First-principles data

An As atom occupying a N lattice site in wurtzite AlN (in the growth that favours it most) was studied in r²SCAN with HSE06 band edges, where its formation energy with Fermi level at valence band top (charge +3) equals 1.14 eV, its formation energy with Fermi level at valence band top (charge +2) equals 1.50 eV, its formation energy with Fermi level at valence band top (charge +1) equals 2.27 eV, its formation energy with Fermi level at valence band top (charge 0) equals 3.72 eV, its formation energy with Fermi level at valence band top (charge -1) equals 9.49 eV and its formation energy with Fermi level at valence band top (charge -2) equals 15.66 eV.

Within r2SCAN, the (01-12) surface of TbMo6S8 (R-3) (ending in S over half a plane of S and Mo) is found to have a tensile surface stress averaged over directions of 1.0 N/m.

Se vacancy in Cu2HgSnTe2Se2 (C2) (in the growth that favours it most) was studied in r²SCAN+rVV10 with HSE06 band edges, where its formation energy with Fermi level at valence band top (charge 0) equals 0.90 eV and its formation energy with Fermi level at valence band top (charge -2) equals 2.19 eV.

Within r2SCAN, a neutral Al vacancy defect in D019 YAl₃ (P6₃/mmc) (Al-rich) is found to have a formation energy of 1.71 eV.

Within r2SCAN, a random mixed crystal of FeSi₀.₂₆₇Co₀.₇₃₃ (Pm3̄m) is found to have a mean sizes of spin moments in atomic spheres (Fe) of 2.73 μB, a mean sizes of spin moments in atomic spheres (Co) of 2.02 μB and a mean sizes of spin moments in atomic spheres (Si) of 0.07 μB.

Within r2SCAN, a (010)-oriented surface of monoclinic Pr(SO₄)Cl (P2₁/c) (Pr-terminated, with O beneath) is found to have an outer atoms move out from slab middle (Pr) of -0.50 Å.

A Ga vacancy defect in rhombohedral LaGaO₃ (R3̄c) (in the growth that favours it most) was studied in r²SCAN with HSE06 band edges (remark: further charges may be stable), where its formation energy with Fermi level in mid gap equals 0.83 eV.

Within r²SCAN with HSE06 band edges, a Zn antisite on the Se site in cubic ordered Mg₀.₂₅Zn₀.₇₅Se (P4̄3m) is found to have a zero phonon line (hole capture at charge +1) of 1.45 eV, a relaxation energy (hole capture at charge +1) of 0.59 eV, a mean phonon energy (hole capture at charge +1) of 18 meV, a lower bound on the Huang Rhys factor (hole capture at charge +1) of 32.7, a classical barrier to nonradiative capture (hole capture at charge +1) of 0.31 eV and an emission peak if radiative (hole capture at charge +1) of 0.86 eV.

The Si-F pair (Si_Hf–Fᵢ) in m-HfO₂ was studied in r2SCAN (remark: the host may rearrange around Si_Hf–F_i(0); Si_Hf–F_i can rearrange into a lower defect), where its transition level above valence band (0/-1) equals 0.81 eV.

Within r2SCAN, the (100) surface of Hf5N2 (C2/c) (ending in Hf over N) is found to have a surface energy of 2.32 J/m².

Within r²SCAN+rVV10, trigonal TaVCSe₂ (P3m1) is found to have an exfoliation energy of 25.9 meV/Å², an exfoliation energy of 47 meV/atom, a layer states at Fermi level of 0.20 per eV per atom, a layer band overlap of 0.23 eV and a layer step in vacuum level of 0.36 eV.

A Sb atom occupying a Ge lattice site in orthorhombic Cu₂ZnGeSe₂S₂ (Pmn2₁) (in the growth that favours it most) was studied in r²SCAN with HSE06 band edges, where its formation energy with Fermi level at valence band top (charge +1) equals 0.81 eV, its formation energy with Fermi level at valence band top (charge 0) equals 1.42 eV and its formation energy with Fermi level at valence band top (charge -1) equals 2.50 eV.